Computed values

At the HSE06+BSE level, V$_{2}$Ba$_{3}$O$_{8}$ (space group R-3m) (remark: doubtful: the result may have an error that comes from the set-up or the analysis) shows an excitation energy of the lowest-lying bright excitonic state of 4.098 eV. At the rev-vdW-DF2 level, HfSnPt2Te8 (space group No. 10) shows a formation enthalpy of -0.35 eV/atom. According to PBEsol, SnY$_{4}$SbS$_{2}$ (space group P2/m) (-2.4% (010) biaxial strain) has a density of electronic states g(E) within roughly 0.2 eV on either side of the Fermi level of 0.382 states/eV per atom, a strain energy of 10.98 meV atom⁻¹ and a half-trace of the in-plane stress tensor (compression negative) of -3.235 GPa. At the PBEsol level, MnBaAs (space group P4/nmm) (pressure: 4.5 GPa) (remark: doubtful) shows an atomic volume of 21.1 Å^3/atom. According to MACE-MPA-0 (machine-learned potential), Pd$_{2}$Rh$_{2}$SbAs (space group P4mm) (-2% uniaxial deformation along [110]) has a strain energy of 3.034 meV atom⁻¹ and a stress along the uniaxial loading direction (positive for tension) of -2.979 GPa. According to HSE12s, Ru$_{8}$W (space group I4/mmm) (+3% [001]/[110] shear strain) has a calculated E$_{g}$ of 0.00 eV. At the LDA level, C$_{8}$H$_{5}$ClN$_{4}$ (space group P-1) (pressure: 4.5 GPa) shows a calculated E$_{g}$ (direct) of 2.313 eV. At the PET-OMat-S (machine-learned potential) level, CrFe2Si3 (space group Cmmm) shows an incompressibility of 145 GPa. According to PET-MAD-S 1.6 (machine-learned potential), Sb$_{2}$B$_{2}$P$_{3}$As (space group P3m1) has an atomic volume of 18.7 Å^3/atom. At the PBEsol level, Zn$_{3}$HgSSe$_{3}$ (space group Cm) (+2.4% (001) biaxial strain) shows an average electron effective mass of 0.06 m0. According to r2SCAN, Zn$_{2}$Cd$_{3}$Se$_{3}$Te$_{2}$ (space group Cm) has a shortest Se–neighbor distance in the first coordination shell of 2.460 Å and a longest Se–X distance (X = first-shell neighbor) of 2.684 Å. At the MACE-MPA-0 (machine-learned potential) level, TiBi2AlO6 (space group No. 146) shows a minimum optical phonon frequency ω$_{min}$ at the Γ point (imaginary modes negative) of 72.33 cm^-1. At the LAK level, Ir3NiSi2 (space group Ibam) (remark: doubtful: it includes the strain energy of another functional's geometry) shows an energy relative to the P-4m2 ordering of 15.20 meV atom⁻¹. At the r2SCAN level, W$_{6}$Mo$_{2}$Nb$_{2}$Ta (space group Cm) (-2% (100) biaxial strain) shows a calculated E$_{g}$ of 0.00 eV. According to mTASK, Mg$_{2}$Pb$_{2}$SSe$_{3}$ (space group P4mm) (pressure: 1.5 GPa) has a calculated E$_{g}$ of 2.11 eV. According to r2SCAN+D3(BJ), AlPTe$_{2}$Se$_{2}$ (space group P1) has a formation enthalpy of -0.27 eV/atom. According to PBEsol, Al$_{2}$InScN$_{4}$ (space group Cmmm) (remark: without LO-TO splitting) has a highest Γ-point phonon frequency of 727 cm^-1. According to PBEsol, SnSrO$_{3}$ (space group Imma) (+3.6% uniaxial deformation along [010]) has a calculated E$_{g}$ of 1.67 eV. As measured, unstrained SnSrO3 (perovskite, Pnma) has an optical gap of 4.06 eV. According to BLYP, AlSiSb (space group P-3m1) has a density of electronic states g(E) within roughly 0.2 eV on either side of the Fermi level of 0.061 states/eV per atom. According to PBEsol, Cr$_{2}$Mg$_{2}$O$_{7}$ (space group C2/m) (ferromagnetic alignment) has a largest on-site spin moment of 0.946 μ_B. At the GFN1-xTB (tight binding) level, TiVNb16 (space group C2/m) shows an atomic volume of 18.1 Å^3/atom. At the r2SCAN level, CdPb$_{3}$Se$_{2}$Te$_{2}$ (space group R-3m) (+0.75% (11-20) biaxial strain) shows a unit-cell parameter c of 43.52 Å, a volumetric mass density of 7.819 g/cm^3, a mean nearest-neighbour (NN) spacing of 3.078 Å, a shortest Pb–neighbor distance in the first coordination shell of 3.097 Å, a longest Pb–X distance (X = first-shell neighbor) of 3.250 Å and an out-of-plane strain ε$_{⊥}$ for the (11-20) orientation of -0.814 %. At the r2SCAN level, NpS$_{2}$ (space group P4/nmm) shows a density of electronic states g(E) within roughly 0.2 eV on either side of the Fermi level of 0.665 states/eV per atom, a spin polarisation of the electronic states near the Fermi level of 72.03 % and a largest on-site spin moment of 3.579 μ_B. According to r2SCAN, Pb2Ca2KRb3 (space group No. 6) has a cell length a of 7.497 Å, a unit cell dimension b of 7.502 Å, a unit-cell parameter c of 7.591 Å, a volumetric mass density of 3.142 g/cm^3, a mean nearest-neighbour (NN) spacing of 3.543 Å and a β (conventional cell) of 102.1 °.